Simulation summary

* gallium zinc oxide (amorphous, 1 Ga per 1 Zn), 36 Ga atoms, defect-free, quenched sample 7: r2SCAN (remark: not checked against measurements; a learned potential made the glass) initial-state Ga 1s XPS shift (std. dev. over atoms) 0.20 eV, lowest Ga 1s core-electron binding energy (CEBE) shift from the site average in the initial-state picture -0.43 eV, highest initial-state Ga 1s binding energy minus the mean for the same atoms 0.52 eV